DFT results

Crystal; Space group; System; Functional; Remark; Result
WSO6; -; 2D slab; LDA+U; -; density of states within about 0.2 eV of the Fermi level 0.213 states/eV per atom
Pt3SiGe4; Pm; -; OFR2; -; density of states within about 0.2 eV of the Fermi level 0.314 states/eV per atom
PuIr3B2; P6/mmm; -; PBEsol+SOC; -; "density of states within about 0.2 eV of the Fermi level 0.943 states/eV per atom; largest spin moment on one atom 4.752 μB; largest orbital moment on one atom, in size 2.947 μB"
Ti2PdAg; Fm-3m; -; PBEsol; -; "density of states within about 0.2 eV of the Fermi level 1.599 states/eV per atom; mean Fermi velocity 2.317 10⁵ m/s; spin polarisation near the Fermi level 7.02 %; largest spin moment on one atom 0.129 μB"
Mn2CoGe; P4/mmm; -; HSE03; doubtful: it relaxed to a cell whose proportions differ from the given one's by over 8%; "density of states within about 0.2 eV of the Fermi level 0.333 states/eV per atom; spin polarisation near the Fermi level -18.91 %; largest spin moment on one atom 4.206 μB"
HfTaGe; P4/nmm; -; r²SCAN; -; density of states within about 0.2 eV of the Fermi level 0.330 states/eV per atom
HfMnCoSn; F-43m; on the lattice of TiMnCoSn; BEEF-vdW; -; "density of states within about 0.2 eV of the Fermi level 0.194 states/eV per atom; mean Fermi velocity 1.622 10⁵ m/s; shear modulus (Hill average) 126.9 GPa; Young's modulus (Hill average) 323.5 GPa; elastic constant C11 401.3 GPa; elastic constant C12 158.4 GPa"
Lu2CuO4; I4/mmm; fixed La2CuO4 cell; PBEsol+SOC; -; density of states within about 0.2 eV of the Fermi level 0.109 states/eV per atom